Q: What does DD-PBE0 on HSE06 geometries give for substitutional Sn adjacent to Fe in an interstitial position in Si (elemental silicon) (charge +1, spin 3/2, about C2v symmetry, nucleus: Si with 4 Si at 2.35 to 2.39 Å and 1 Fe at 2.79 Å, 2.79 Å from the atom with the most spin)?
A: The spin density integrated over the atom's Voronoi cell is -0.014 electrons.

Task: estimate the r²SCAN on HSE06 geometries result for P on Si's site next to interstitial O in 4H-SiC (space group P63mc) (4H polytype, charge 0, spin 1/2, on the hexagonal site of Si, about Cs symmetry, nucleus: P with 1 O at 1.59 Å and 3 C at 1.81 to 1.83 Å, part of the defect and with the most spin) (remark: this charge is never the stable one).
Answer: spin density integrated over the atom's Voronoi cell 0.303 electrons

Task: estimate the PBEsol on HSE06 geometries result for Y on the Si site in β-trisilicon tetranitride (charge +1, spin 1, about Cs symmetry, nucleus: Si with 4 N at 1.70 to 1.78 Å, 1.78 Å from the atom with the most spin).
Answer: spin density integrated over the atom's Voronoi cell 0.004 electrons

Task: estimate the r²SCAN on HSE06 geometries result for Ge on the Si site adjacent to an O vacancy defect in quartz (silicon dioxide) (space group P3221, #154) (charge +1, spin 1/2, about C1 symmetry, nucleus: Si with 4 O at 1.61 to 1.62 Å, 3.11 Å from the atom with the most spin) (remark: this charge is never the stable one).
Answer: spin density integrated over the atom's Voronoi cell 0.009 electrons

Q: What does HSE06 give for C on the O site adjacent to N on the O site in monoclinic hafnium dioxide (charge 0, spin 1/2, on the O site with 4 Hf at a mean 2.20 Å and the O site with 3 Hf at a mean 2.08 Å, about C1 symmetry, nucleus: Hf with 6 O at 2.05 to 2.25 Å and 1 N at 2.55 Å, 3.87 Å from the atom with the most spin) (remark: this charge is never the stable one)?
A: The spin density integrated over the atom's Voronoi cell is 0.015 electrons, the p-projected spin magnetization within the atom's PAW sphere is 0.001 electrons and the d-orbital spin population in the atom's PAW sphere is 0.011 electrons.

Task: estimate the DD-PBE0 on HSE06 geometries result for Al on the Si site adjacent to H in an interstitial position in sinoite (disilicon dinitride oxide) (charge +1, spin 1/2, about C1 symmetry, nucleus: Si with 1 O at 1.60 Å and 3 N at 1.70 to 1.77 Å, 1.77 Å from the atom with the most spin).
Answer: spin density integrated over the atom's Voronoi cell -0.006 electrons